Simulation summary

hafnium germanate in C2/c, Na<sub>Ge</sub>, site fraction 1/4
functional: HSE06
theoretical widest gap near the Fermi level: 3.677 eV
theoretical gap between filled and empty levels: 0.131 eV
net spin moment of the cell: 3 μB
largest spin moment on one atom: 0.592 μB

ordered Sc<sub>0.25</sub>In<sub>0.125</sub>Al<sub>0.625</sub>N in Pm, V<sub>N</sub>[0] (site 4 of 8), 32-atom cell, chemical potentials of the pure elements
functional: r²SCAN
formation energy: 5.14 eV

Ca2NI in P63/mmc, La substituting for Ca, 1 in 16
functional: r²SCAN
substitution energy: 0.42 eV

BiIn<sub>2</sub>IrO<sub>8</sub>(010) in Cmmm, 6.9 Å thick layer
functional: r²SCAN
remark: not the ground state
ionization energy: 6.68 eV

Sn3MoHfSe10 in Cm, no. 8, two-dimensional crystal, 1-layer
functional: r2SCAN+rVV10
formation energy: -0.54 eV/atom

Pt4Cu3Al in C2/m, (100) surface, 9.9 Å film
functional: r²SCAN
work function: 5.05 eV

AsKNa<sub>2</sub>O<sub>4</sub> in I-42m
functional: r²SCAN
lattice constant a: 5.728 Å
lattice constant c: 7.252 Å
density: 3.126 g/cm³
mean distance to the nearest neighbour: 1.988 Å
mean distance from Na to its 4 nearest neighbours: 2.281 Å

Au<sub>2</sub>BaP<sub>4</sub>(100) in Fddd, 6.5 Å thick layer
functional: rev-vdW-DF2
remark: doubtful: it includes the strain energy of another functional's geometry
surface energy: 1.13 J/m2

ordered Cd<sub>0.2</sub>Hg<sub>0.8</sub>Se<sub>0.4</sub>Te<sub>0.6</sub> in R3m
functional: MACE-MPA-0 (machine-learned potential)
shear modulus (Hill average): 13.48 GPa
Young's modulus (Hill average): 36.05 GPa
elastic constant C11: 60.58 GPa
elastic constant C12: 28.52 GPa
elastic constant C13: 22.96 GPa
elastic constant C33: 63.32 GPa

C<sub>4</sub>HfSiZr<sub>2</sub>(11-20) in P3m1, 8.6 Å thick layer
functional: vdW-DF2
theoretical band gap: 0.48 eV

Y3PbC in Pm-3m, Bi substituting for Pb, 1 in 8
functional: r²SCAN
substitution energy: 0.14 eV

Ca<sub>4</sub>GeSe<sub>4</sub>Te in I4/m
functional: PET-OMAD-S (machine-learned potential)
transverse speed of sound in a polycrystal: 2.666 km/s
elastic Debye temperature: 298.0 K

AgGa<sub>2</sub>Sc<sub>2</sub>(010) in C2/m, 6.3 Å thick layer
functional: HSE06
theoretical band gap: 0.00 eV

Ca2MnBr6 in C2/m, sheet, 2 layers
functional: optPBE-vdW
electron affinity: 4.59 eV

CuFe<sub>2</sub>Ti<sub>3</sub> in P4/mmm
functional: PET-OMat-S (machine-learned potential)
volume: 13.4 Å³/atom

La2SnGe2 in P4/mbm, neutral Sn vacancy, 30-atom cell, from the pure elements
functional: r2SCAN+D3(BJ)-ATM
remark: doubtful: it includes the strain energy of another functional's geometry
formation energy: 1.08 eV

Ga<sub>2</sub>Pd<sub>6</sub>Sc in C2/m
functional: r2SCAN+D3(BJ)
volume: 15.0 Å³/atom

Cd<sub>2</sub>OSe(110) in I-42d, 5.9 Å thick layer
functional: HSE06
ionization energy: 6.17 eV

Nb3Cu2 in I4/mmm
functional: PET-MAD-S 1.6 (machine-learned potential)
formation energy: 0.06 eV/atom

SiN2 in Pa-3, Ge substituting for Si, 1 in 8
functional: r²SCAN
remark: doubtful
substitution energy: 2.65 eV

ordered CoNiGe<sub>1.5</sub>Si<sub>2.5</sub> in Cm
functional: PET-OMat-S (machine-learned potential)
bulk modulus: 144 GPa

ordered RhGa<sub>0.25</sub>Al<sub>0.75</sub> in P4/mmm
functional: r2SCAN+SOC
density of states within about 0.4 eV of the Fermi level: 0.341 states/eV per atom

CdBeHg2Te4 in I-42m
functional: GGA-PBEsol
transverse speed of sound in a polycrystal: 1.619 km/s
elastic Debye temperature: 172.3 K

ordered Cd<sub>0.75</sub>Zn<sub>0.25</sub>S<sub>0.75</sub>Se<sub>0.25</sub> in Pmm2
functional: HSE06
volume: 24.8 Å³/atom